{"formula": "YAgAl2", "sg": "R-3m", "xc": "DFT-r2SCAN", "absorption of a small sphere in water (400 to 700 nm) [μm²/μm³]": 14, "absorption of a small sphere in water (700 to 1350 nm) [μm²/μm³]": 6.4}
{"formula": "CuF6Li", "sg": "No. 15", "xc": "DFT-r2SCAN", "volume [Å³/atom]": 11.9}
{"formula": "InPtRu2Sc4", "sg": "No. 166", "xc": "DFT-r2SCAN", "states at the Fermi level [per eV per atom]": 0.31}
{"formula": "AgAs4Ni3Sr2", "sg": "No. 115", "xc": "DFT-r2SCAN", "interband ε2 (0.5 eV)": 58, "interband ε2 (0.75 eV)": 51, "interband ε2 (1 eV)": 38, "interband ε2 (1.25 eV)": 20, "interband ε2 (1.5 eV)": 14, "interband ε2 (2 eV)": 6.3}
{"formula": "BaLa2O4", "sg": "No. 15", "xc": "DFT-r2SCAN", "nearest neighbours (La–O) [Å]": 2.28, "nearest neighbours (Ba–O) [Å]": 2.57}
{"formula": "ordered Cs1.5Rb0.5SeO3", "sg": "No. 164", "xc": "r²SCAN+rVV10", "hole mass (in the ab plane) [m_e]": 10, "hole mass (along c) [m_e]": 2.3}
{"formula": "GeSe3Ti", "sg": "No. 62", "xc": "r²SCAN+rVV10", "mean electron effective mass [m_e]": 0.75}
{"formula": "Cu4Pt7", "sg": "No. 1", "xc": "DFT-r2SCAN", "electrons per atom (filled shells, Pt 5d)": 9.0, "band centre from the Fermi level (filled shells, Pt 5d) [eV]": -3.35, "electrons per atom (filled shells, Cu 3d)": 9.7, "band centre from the Fermi level (filled shells, Cu 3d) [eV]": -2.38}